Computed values

Compound & Space group & Method & Result \\
\hline
Zr3V2Ge3 & P6_3/mcm & DFT (r2SCAN) & elastic stiffness C11 267 GPa; elastic stiffness C12 126 GPa; elastic stiffness C13 25.4 GPa; elastic stiffness C33 290 GPa; elastic stiffness C44 70.7 GPa \\
Hf2In3 & P4/m & DFT (r2SCAN) & elastic stiffness C11 163 GPa; elastic stiffness C12 65.8 GPa; elastic stiffness C13 71.9 GPa; elastic stiffness C33 149 GPa; elastic stiffness C44 72.2 GPa; elastic stiffness C66 50.9 GPa \\